Calculations on Au8Fe3 (space group C2/m, #12) with EAM (force field) yield a cell volume per atom of 15.4 Å³ per atom.
Calculations on Co6Fe5Mn (space group Cmmm, #65) with SevenNet-0 (machine-learned potential) (remark: doubtful: it relaxed to a cell whose proportions differ from the given one's by over 8%) yield a compression modulus of 112 GPa.
With AK13, we obtain for AgLiAl2O4 (space group P-6m2, #187) an electron band mass of 2.35 m0.
With PBEsol, we obtain for Al4In2AsPSb4 (space group Cm, #8) (+3.38% shear deformation between [001] and [010]) (remark: doubtful: the k-mesh, or the interpolation on it, may be too coarse) a strain energy of 2.293 meV atom⁻¹ and a shear stress component of 0.850 GPa.
Calculations on HgAsP (space group R3m) with SevenNet-0 (machine-learned potential) (remark: doubtful: it relaxed to a cell whose proportions differ from the given one's by over 8%) yield a softest optical mode frequency at q = 0 (negative if unstable) of 10.03 cm⁻¹.
With PBEsol, we obtain for InHgAsS (space group R3m, #160) a compression modulus of 56 GPa.
Calculations on Ag2Co5Ir (space group Amm2, #38) (-0.5% axial strain in the [001] direction) with HISS yield a DOS near EF (about ±0.2 eV) of 0.321 states/eV per atom, an electron spin polarization in an energy window around EF of -40.50 % and a maximum spin magnetic moment on a single atom of 2.099 μB.
With HLE17, we obtain for BNH5Cl (space group Cmc2_1, #36) a strong-absorption onset (α = 10 μm⁻¹) of 8.050 eV, a reflectivity at 589 nm of 4.518 %, a RI at 589 nm of 1.540, an absorption index k at 589 nm of 0.000, a RI at 193 nm of 1.705 and an absorption index k at 193 nm of 0.000.
With HSE03, we obtain for CoRu7 (space group Fm-3m, #225) a DOS near EF (about ±0.2 eV) of 0.845 states/eV per atom, a C11 of 566.5 GPa and a C12 of 228.6 GPa.
Calculations on GaZnPd2Y4 (space group R-3m, #166) with HSEsol yield a DOS near EF (about ±0.2 eV) of 0.525 states/eV per atom.
Calculations on Au5Ta3 (space group P4/mmm, #123) with SevenNet-0 (machine-learned potential) yield a cell volume per atom of 17.8 Å³ per atom.
With PBEsol, we obtain for MgLi3 (space group Fm-3m, #225) a cell volume per atom of 20.0 Å³ per atom.
With WC, we obtain for ordered Cd0.4Zn0.6Te (space group I-4m2, #119) an enthalpy of formation of -0.28 eV per atom.
With HSEsol, we obtain for Pd5FeSb (space group P4/mmm, #123) a calculated band gap of 0.00 eV.
Calculations on SnMg2S4 (space group I-42m, #121) with HSE06 yield a calculated band gap of 3.68 eV. As measured, SnMg2S4 (orthorhombic, Pnma) has a band gap of 2.05 eV (approximate).
With PBEsol, we obtain for Zr3GeP (space group P-1, #2) a DOS near EF (about ±0.4 eV) of 0.538 states/eV per atom and a relative energy E_rel (reference: Cmcm ordering) of 103.6 meV atom⁻¹.